DFT results

Q: What does r2SCAN+rVV10 give for Al3O4F (space group R-3)?
A: The formation energy from the elements is -3.4 eV atom⁻¹.

Task: estimate the DFT (r2SCAN) result for YZn2Ga2 (space group I4/mmm).
Answer: formation energy from the elements -0.5 eV atom⁻¹

Task: estimate the r2SCAN+rVV10 result for Rb2HgBr4 (space group P21/m).
Answer: formation energy from the elements -1.4 eV atom⁻¹

Q: What does hybrid DFT (HSE06) give for BaPtTe2 (space group Cmcm)?
A: The formation energy from the elements is -1.1 eV atom⁻¹.

Task: estimate the r2SCAN+U result for Ag3Ti2F14 (space group C2/m).
Answer: formation energy from the elements -2.5 eV atom⁻¹

Task: estimate the DFT (r2SCAN) result for BiBO3 (space group R-3c).
Answer: formation energy from the elements -2.0 eV atom⁻¹

Q: What does DFT (r2SCAN) give for Ni3Be (space group P4/mmm) (spin-paired calculation)?
A: The formation energy from the elements is -0.2 eV atom⁻¹.

Q: What does DFT (r2SCAN) give for MgZrIn2 (space group I4/mmm)?
A: The formation energy from the elements is -0.3 eV atom⁻¹.

Task: estimate the r2SCAN+rVV10 result for Cs2AgAuCl6 (space group C2/m).
Answer: formation energy from the elements -1.3 eV atom⁻¹

Task: estimate the r2SCAN+U result for NaMnAsO4 (space group R-3).
Answer: formation energy from the elements -1.9 eV atom⁻¹

Q: What does DFT (r2SCAN) give for Sr4Pt3Si5 (space group P-6m2)?
A: The formation energy from the elements is -0.9 eV atom⁻¹.

Q: What does DFT (r2SCAN) give for LiAu3Bi3 (space group P63/m)?
A: The formation energy from the elements is -0.1 eV atom⁻¹.

Q: What does DFT (PBE) give for K2NiO2 (space group Immm)?
A: The formation energy from the elements is -1.1 eV atom⁻¹.

Task: estimate the DFT (r2SCAN) result for RbCuFeF7 (space group P4mm).
Answer: formation energy from the elements -2.4 eV atom⁻¹

Task: estimate the DFT (r2SCAN) result for PmAu4Zn2 (space group I4/mmm).
Answer: formation energy from the elements -0.6 eV atom⁻¹

Task: estimate the DFT (r2SCAN) result for SrP2O4F4 (space group C2/c).
Answer: formation energy from the elements -2.9 eV atom⁻¹